First-principles data

Hf2PtAl2 (space group P4/mbm), Ga substituting for Al, 1 in 16 by DFT (PBEsol) → electronic density of states near the Fermi level (within about 0.4 eV) 0.410 states/eV per atom
Ag5Al3 (space group C2/m), (100) surface, 13.9 Å film by r²SCAN+SOC → electronic density of states near the Fermi level (within about 0.2 eV) 0.265 states/eV per atom